DFT results

When the (110) surface of Fe2CoNi (Pmmm) (4.0 Å film) is calculated with PBEsol, the density of states within about 0.2 eV of the Fermi level is 1.019 states/eV per atom, the spin polarisation near the Fermi level is -60.28 % and the largest spin moment on one atom is 2.765 μB. When a Se$_\text{S}^{0}$ center in WSSe (No. 187) (24-atom cell, chemical potentials of the pure elements) is calculated with LDA (remark: doubtful: it includes the strain energy of another functional's geometry), the formation energy is 0.80 eV.